Computed values

Na2ZnGe3 (Cm) by r²SCAN+rVV10 -> mass density 4.60 g cm⁻³, energy relative to competing phases 26 meV atom⁻¹, atomization energy per atom 2.82 eV atom⁻¹, total DOS at the Fermi energy 0.16 per eV per atom
monoclinic Hf3 Ti1 V8 (#8), (010) face by r2SCAN meta-GGA -> surface energy σ 2.1 J m⁻²
orthorhombic Cu2 Mg1 Se4 Si1 (#31) by r²SCAN+rVV10, without spin-orbit coupling, over all directions -> electron effective mass m* 0.19 m0
tetragonal Ge1 La4 Se3 (#139) by r2SCAN meta-GGA -> shear modulus μ 39 GPa, elastic modulus (E) 99 GPa